Computed values

[WC] t-Te, (10-11) facet, 16.0 Å film: work function = 4.55 eV [measured: Te (P3121): work function = 4.8 eV (approximate value)]
[PBE] rutile HfO2 (P42/mnm): lattice constant a = 4.876 Å, lattice constant c = 3.240 Å, density = 9.075 g/cm³, mean distance to the nearest neighbour = 2.104 Å, shortest distance between two atoms = 2.104 Å [measured: HfO2 (tetragonal, P42/nmc): density = 10010 kg/m³, or 10.01 g/cm³]
[RPBE] AgAl (I41/amd): density of states within about 0.2 eV of the Fermi level = 0.352 states/eV per atom, mean Fermi velocity = 10.35 10⁵ m/s
[rev-vdW-DF2] ScSb3Se2Te4 (Pm): hole mass (harmonic mean over directions) = 0.193 m_e
[PBE] GeNbSiTi (Pmmm), Ta_Nb (site 1 of 2), 12.5% Ta: density of states within about 0.4 eV of the Fermi level = 0.516 states/eV per atom
[PBE] GaAlN2 (P3m1), (11-20) surface, 7.9 Å film: electron affinity = 3.64 eV
[PBE] MoReS3Se (Pm), free-standing 2D crystal, 2 layers (remark: doubtful): work function = 4.53 eV
[PBE] Al2In (P-3m1): volume = 20.3 Å³ per atom
[PBE] Ni2GeSi (Pmc21): formation energy = -0.37 eV per atom
[PBEsol] K2O3Sn2 (I213), Bi_Sn, 1 in 8 (remark: doubtful): net spin moment of the cell = 0.913 μB, largest spin moment on one atom = 0.170 μB
[rev-vdW-DF2] AlSe (C2/m): volume = 25.7 Å³ per atom
[PW91] AlHf2Zr (Pmm2): density of states within about 0.4 eV of the Fermi level = 0.941 states/eV per atom
[PBEsol] C2SiZr (R3m), (11-20) facet, 8.3 Å film (remark: doubtful: it includes the strain energy of another functional's geometry): surface energy = 1.59 J/m²
[r2SCAN] AlGa3In2S2Se4, free-standing 2D crystal: energy of mixing from InGa2Se2S and InAl2Se2S as such sheets = -6.497 meV/atom
[HSEsol] Al4GaB7N12 (P3m1): calculated band gap = 3.99 eV
[PBEsol] GaS, neutral S vacancy in a sheet, 36-atom cell: height between the outermost atoms = 4.868 Å, mean outward shift of the defect site's first shell of neighbours = -0.241 Å, largest shift of a host atom = 0.286 Å
[TPSS] kesterite-type Cu2GeSe4Zn (remark: doubtful: it includes the strain energy of another functional's geometry): formation energy = -0.28 eV per atom
[revPBE] BaO6SrTi2 (Pm), O_i[0], 30-atom cell, from the pure elements (remark: doubtful: it includes the strain energy of another functional's geometry): formation energy = 2.45 eV
[PBE+D3(BJ)] CGeSi2 (Pmn21), (100) facet, 8.2 Å film: ionization potential = 4.73 eV
[PET-MAD-S 1.6 (machine-learned potential)] WMoGe2Si2 (Cmmm), neutral Ge vacancy, 36-atom cell, from the pure elements: formation energy = 0.93 eV
[PET-OMat-S (machine-learned potential)] AlGaPSb (P3m1): elastic constant C44 = 23.71 GPa, Poisson's ratio (Hill average) = 0.287, Vickers hardness (empirical estimate) = 4.326 GPa, longitudinal speed of sound in a polycrystal = 4.861 km/s, transverse speed of sound in a polycrystal = 2.656 km/s, elastic Debye temperature = 299.6 K
[PBE+D3(BJ)] CuSn4 (Ccce), (010) facet, 18.1 Å film: density of states within about 0.2 eV of the Fermi level = 0.512 states/eV per atom
[PBEsol] cubic CdTe: lattice constant a = 6.489 Å [measured: a = 6.481 Å (zincblende, 300 K)]
[PBE+D3] Al2As3Ga2P (P1), Ga_As[0] (site 3 of 3), 32-atom cell (remark: doubtful): net spin moment of the cell = 0.098 μB